{"formula": "an O vacancy near the interface of amorphous Al2O3 on amorphous InGa3Zn2O8", "case": "5.0 Å into the amorphous InGa3Zn2O8 from interface 2, at a site bonded to 2 Ga + 2 Zn", "xc": "r2SCAN meta-GGA", "remark": "one site in one model; one charge is only metastable; the glass itself may hold the carrier; not converged with the cell's size; a lower structure may be missing; the same calculation in HSE06 missed its lab check", "defect level (+2/+1) above E_V of a-InGa3Zn2O8 [eV]": 2.28, "defect level (+2/0) above E_V of a-InGa3Zn2O8 [eV]": 1.93}
{"formula": "an O vacancy near the interface of amorphous HfO2 on amorphous InGa3Zn2O8", "case": "0.7 Å into the amorphous InGa3Zn2O8 from interface 2", "xc": "r2SCAN meta-GGA", "remark": "one site in one model; one charge is only metastable; the glass itself may hold the carrier; a lower structure may be missing; the same calculation in HSE06 missed its lab check", "defect level (+2/0) above E_V of a-InGa3Zn2O8 [eV]": 2.31}